| Crystal | Space group | Functional | Effective hole mass along the crystallographic c axis [m0] | Hole effective mass along [100] [m0] | Effective hole mass parallel to b [m0] |
|---|---|---|---|---|---|
| Ca2InGaTe5 | Cmc21 | r2SCAN+rVV10 | 0.60 | 0.89 | 3.1 |